Calculated properties

Sr4ZnIn3 (P4/mmm)
functional: r²SCAN+D4
remark: doubtful: it includes the strain energy of another functional's geometry
formation energy: -0.43 eV/atom

WNb (Amm2, no. 38)
functional: DFT-r2SCAN
formation energy: -0.04 eV/atom

RhBaB (P4/nmm, no. 129)
functional: r²SCAN-L
remark: doubtful: it includes the strain energy of another functional's geometry
formation energy: -0.43 eV/atom

TaHfTiSe6 (Cm, no. 8), nanosheet, 1 layer
functional: rVV10
formation energy: -0.91 eV/atom

Mg6SeS2Te3 (P31m, no. 157)
functional: PET-MAD-S 1.6 (machine-learned potential)
formation energy: -1.30 eV/atom

Ni4PtFeMn4 (P4mm, no. 99)
functional: DFT-PBEsol
formation energy: 0.04 eV/atom

Cd2MgTe3 (Cc, no. 9)
functional: DFT-r2SCAN
formation energy: -0.73 eV/atom

Ag5LiY4La2 (I4/mmm, no. 139)
functional: PET-OMat-S (machine-learned potential)
formation energy: -0.25 eV/atom

Nb2AgCuO6 (P21, no. 4)
functional: SevenNet-0 (machine-learned potential)
formation energy: -1.80 eV/atom

FeAl3La4C4N4 (I-42m, no. 121)
functional: MACE-MPA-0 (machine-learned potential)
formation energy: -0.56 eV/atom

Au2Nb (Cmcm, no. 63)
functional: r²SCAN+SOC
remark: doubtful: it includes the strain energy of another functional's geometry
formation energy: -0.16 eV/atom

BaMgAu2Zn (I-4m2)
functional: TM
remark: doubtful: it includes the strain energy of another functional's geometry
formation energy: -0.42 eV/atom

Ga3AlIn3P2As5 (Cm, no. 8)
functional: DFT-HSE06
formation energy: -0.43 eV/atom

Bi2MgBaO5 (Immm, no. 71)
functional: TPSS
remark: doubtful: it includes the strain energy of another functional's geometry
formation energy: -1.91 eV/atom

Sr2Cu (C2/m)
functional: r²SCAN+D3(BJ)-ATM
formation energy: -0.02 eV/atom

PdSiSe3 (C2/m, no. 12)
functional: r²SCAN+rVV10
formation energy: -0.46 eV/atom

W3Se5Te (Cm, no. 8)
functional: r²SCAN+D3(BJ)
formation energy: -0.51 eV/atom

Ga3Ni4Sc4Si (P2/m, no. 10)
functional: AM05
remark: doubtful: it includes the strain energy of another functional's geometry
formation energy: -0.69 eV/atom

W4NbS10 (Cm, no. 8), nanosheet, 1 layer
functional: DFT-r2SCAN
remark: doubtful: it includes the strain energy of another functional's geometry
formation energy: -0.97 eV/atom

Al4Pt7Ni (Pm, no. 6)
functional: vdW-DF2
remark: doubtful: it includes the strain energy of another functional's geometry
formation energy: -0.73 eV/atom

W6Si3CN2 (P2)
functional: PET-MAD-S 1.6 (machine-learned potential)
formation energy: -0.01 eV/atom

Hf2TiC2 (C2/m)
functional: DFT-PBEsol
formation energy: -0.82 eV/atom

Au2Ag2GeSb3 (P4/mmm, no. 123)
functional: rMS-RPBEl
remark: doubtful: it includes the strain energy of another functional's geometry
formation energy: 0.08 eV/atom

AlGa2Sb3 (P63mc, no. 186)
functional: DFT-r2SCAN
formation energy: -0.23 eV/atom

Hf3TaSe4Te4 (Cm)
functional: MACE-MPA-0 (machine-learned potential)
remark: doubtful: it includes the strain energy of another functional's geometry
formation energy: -0.96 eV/atom

Ni3Ta (P63/mmc, no. 194)
functional: DFT-HSE06
remark: doubtful: it includes the strain energy of another functional's geometry
formation energy: -0.27 eV/atom

SnAl3PdMg3Ge (P-6, no. 174)
functional: MACE-MPA-0 (machine-learned potential)
formation energy: -0.31 eV/atom

ScZrRuIr (F-43m)
functional: optB88-vdW
remark: doubtful: it includes the strain energy of another functional's geometry
formation energy: -0.90 eV/atom

Ca4H3F5 (Pm, no. 6)
functional: DFT-HSE06
formation energy: -2.73 eV/atom

Ca3PBr2Cl (P4/mmm)
functional: DFT-PBEsol
formation energy: -1.94 eV/atom

Al12RhIr3 (Imm2, no. 44)
functional: DFT-PBEsol
formation energy: -0.65 eV/atom

SnSr2Sb2 (Cmc21, no. 36)
functional: PET-OMat-S (machine-learned potential)
formation energy: -0.73 eV/atom